Calculated properties

We ran PET-OMAD-S (machine-learned potential) on Ga8Al4AsPSb10 (Cm, no. 8) and found that its mean atomic volume is 27.5 A^3/atom. When Ba4Pd2Au (R-3m, no. 166) is calculated with GGA-PBEsol, the density of states within about 0.2 eV of the Fermi energy is 0.522 states/eV per atom.